Computed values

Task: estimate the HSE result for ZnK2GeCl6 (space group R3).
Answer: density ρ 2.086 g cm⁻³, avg. NN distance r_NN 2.461 Å, a-axis lattice constant 7.278 Å and average Zn-site bond length (3 nearest neighbors) 2.192 Å

Task: estimate the r²SCAN result for Cs2PdO2 (space group Cmc21).
Answer: density ρ 6.449 g cm⁻³, avg. NN distance r_NN 2.441 Å, a-axis lattice constant 3.334 Å, cell length b 11.46 Å, c lattice constant 10.90 Å and first-shell ⟨d⟩ at the Cs site 2.975 Å

Q: What does r²SCAN give for Al3InSb2Bi2 (space group Fmm2)?
A: The density ρ is 5.537 g cm⁻³, the avg. NN distance r_NN is 2.720 Å, the a-axis lattice constant is 8.981 Å, the cell length b is 9.001 Å, the c lattice constant is 12.72 Å and the mean interatomic distance between indium and its 4 nearest neighbouring atoms is 2.862 Å.

Task: estimate the r²SCAN result for LiAlTe2 (lithium aluminum telluride) (space group P-3m1).
Answer: density ρ 4.948 g cm⁻³, avg. NN distance r_NN 2.855 Å, a-axis lattice constant 4.042 Å, c lattice constant 6.860 Å and average Te-site bond length (6 nearest neighbors) 2.898 Å

Task: estimate the r²SCAN result for NbPt (space group P4/mmm).
Answer: density ρ 14.80 g cm⁻³, avg. NN distance r_NN 2.804 Å, a-axis lattice constant 2.804 Å, c lattice constant 4.109 Å and average Pt-site bond length (12 nearest neighbors) 2.838 Å

Task: estimate the r²SCAN result for PtTiSi (space group P63mc).
Answer: density ρ 9.773 g cm⁻³, avg. NN distance r_NN 2.514 Å, a-axis lattice constant 4.119 Å, c lattice constant 6.270 Å and average Pt-site bond length (7 nearest neighbors) 2.536 Å

Task: estimate the r²SCAN result for AgLuS2 (space group C2).
Answer: density ρ 6.761 g cm⁻³, avg. NN distance r_NN 2.630 Å, a-axis lattice constant 6.684 Å, cell length b 3.951 Å, c lattice constant 6.545 Å and interaxial angle β in the conventional cell 99.55 degrees

Q: What does r²SCAN give for MgMo4GeC2 (space group P-6m2)?
A: The density ρ is 7.570 g cm⁻³, the avg. NN distance r_NN is 2.291 Å, the a-axis lattice constant is 3.100 Å, the c lattice constant is 13.30 Å and the average Mg-site bond length (12 nearest neighbors) is 3.056 Å.